Calculated properties

VMo2 (Cmcm) was studied in GGA-PBEsol, where its electronic density of states near the Fermi level (within about 0.2 eV) equals 0.537 states/eV per atom, its Hill shear modulus equals 103.9 GPa, its Hill Young's modulus EH equals 274.4 GPa, its VRH Poisson's ratio equals 0.321, its polycrystalline longitudinal elastic wave velocity vl equals 6.509 km/s and its speed of sound (shear waves, polycrystal) equals 3.344 km/s.
YbNi2AsP (Fmm2) was studied in r²SCAN (remark: doubtful: the average over energy may be far from the value at the Fermi level itself, and can even change the other way), where its electronic density of states near the Fermi level (within about 0.4 eV) equals 1.917 states/eV per atom.
Hf2Ni2Ga (P4/mbm) was studied in GGA-PBEsol (remark: without LO-TO splitting), where its highest optical phonon frequency at Γ equals 277 cm⁻¹.
Within HSE, a neutral V_Zn center (site 4 of 5) in CdZn5S6 (Cm) (24-atom supercell) is found to have a calculated largest eigenvalue gap in the neighborhood of the Fermi level of 2.385 eV, a calculated E_gap (HOMO-LUMO) of 0.000 eV, a total spin moment ms of the cell of 1.999 Bohr magnetons and a max. atomic spin moment ms of 0.339 Bohr magnetons.
Within PBEsol+D3, a sheet of SiBiTe3 (P-31m) (2 layers) is found to have an ionization potential (IP) of 5.12 eV.
Within HSE03+SOC, Ta4SbS7 (C2/m) (two solute atoms near each other) is found to have an electronic density of states near the Fermi level (within about 0.4 eV) of 0.395 states/eV per atom.
A neutral Ge_Au center (next to 11 Au and 1 Ge) in Au8Ge (I4/mmm) (27-atom supercell) was studied in GGA-PBEsol, where its electronic density of states near the Fermi level (within about 0.4 eV) equals 0.344 states/eV per atom.
A neutral vanadium-on-S antisite defect (4-fold site) in V4PS8 (F-43m) (26-atom supercell) was studied in r²SCAN (remark: doubtful), where its electronic density of states near the Fermi level (within about 0.4 eV) equals 0.409 states/eV per atom, its spin polarization near EF equals -6.09 %, its total spin moment ms of the cell equals 4.588 Bohr magnetons and its max. atomic spin moment ms equals 1.311 Bohr magnetons.